Computed values

optB86b-vdW run on NaBr3 (P-1) finished: calculated lowest direct bandgap = 2.050 eV
PBEsol run on In2SbBi (I-42d) finished: V/N = 36 A^3/atom